DFT results

trigonal WMoSe2Te2 [P3m1], +4.5% shear strain between [11-20] and [0001] by optB88-vdW (remark: doubtful: the differences between the cells may be largely numerical noise or rounding) -> electron effective mass 0.60 m₀
rhombohedral GaB4N5 [R3m], +1% biaxial strain in the (10-10) plane by r²SCAN+rVV10 -> electron effective mass 0.49 m₀
KBiTi2O6 [Fm-3m], at 2 GPa by r2SCAN meta-GGA -> electron effective mass 0.31 m₀
trigonal ZrSi7C8 [P3m1] by GLLB-SC -> electron effective mass 0.47 m₀
orthorhombic BaSrPb2O6 (barium strontium lead oxide) [Imm2], +1.5% shear strain between [100] and [010] by WC -> electron effective mass 0.44 m₀
monoclinic HfZrSn2S8 (hafnium zirconium tin sulfide) [Pm], +2% biaxial strain in the (001) plane, other dimensions held by PBE+D3(BJ) -> electron effective mass 0.78 m₀
Cd3Ga2SnO8 [Cm] by PBE+D3(BJ) -> electron effective mass 0.13 m₀
Zn4S3Se [Pm] by DFT-LDA -> electron effective mass 0.15 m₀